PBEsol on HSE06 geometries predicts that N on Si's site next to interstitial O in diamond cubic Si in Fd-3m (charge 0, spin 1/2, about C1 symmetry, nucleus: Si with 3 Si at 2.32 to 2.33 Å, with the most spin) has a N↑ − N↓ in the atom's Voronoi cell of 0.431 electrons.